Simulation summary

* Pd3Te2Se2 (Cm, No. 8): HSE06+D3(BJ) (remark: doubtful: it includes the strain energy of another functional's geometry) E_mix (ref. Pd3Te4 and Pd3Se4, both R-3m) -2.357 meV/atom